Simulation summary

With DFT (r2SCAN), we obtain for SnGeP2 (space group Ima2) a mean Bader charge on tin atoms of 0.93 e, a mean Bader charge on germanium atoms of 0.59 e and a mean Bader charge on phosphorus atoms of -0.76 e. Calculations on monoclinic Br5 K2 Sb1 (space group C2, No. 5) with r2SCAN+rVV10 shifted to the HSE06 gap yield a calculated onset energy in excess of the band gap Eg of 0.03 eV, an absorption threshold for vertical transitions at α = 10 μm⁻¹ of 2.42 eV, a direct optical absorption coefficient α at λ = 589 nm of 0.00 per μm and an ideal PCE at 0.5 μm absorber thickness (direct transitions only) of 14.2 %.